Simulation summary

Calculations on N_O with added H near the a-HfO$_{2}$/a-In$_{2}$O$_{3}$ interface (at a depth of 2.3 Å in amorphous In$_{2}$O$_{3}$ from interface 1) with r2SCAN (remark: one site in one model; one charge is only metastable; the glass itself may hold the carrier; the passivant doesn't stay bonded at the defect; includes a wider rearrangement of the stack; its depth differs with its charge; the same calculation in HSE06 missed its lab check) yield a +6/+5 CTL referenced to the VBM of amorphous In$_{2}$O$_{3}$ of 1.55 eV and a +5/+4 CTL referenced to the VBM of amorphous In$_{2}$O$_{3}$ of 1.47 eV.